Simulation summary

## Mg2PCl (space group P3m1), (11-20)-oriented surface, 9.9 Å slab
TPSS results
E_vac − E_CBM: 3.31 eV

## PbSnSSe, two-dimensional crystal
HSE06 results
E_vac − E_CBM: 2.81 eV

## lithium hydroxide, neutral oxygen vacancy defect in a sheet, 24-site supercell
SCAN results
remark: doubtful
E_vac − E_CBM: 1.23 eV

## Sc2AlN3 (space group Cmcm), (001) surface, 8.7 Å film
PBE results
E_vac − E_CBM: 2.88 eV